Task: estimate the HSE06 result for CoRh2Se2S2 (Imma) (remark: doubtful: it includes the strain energy of another functional's geometry).
Answer: mixing energy relative to CoRh2S4 and CoRh2Se4 in the Fd-3m structure 6.775 meV per atom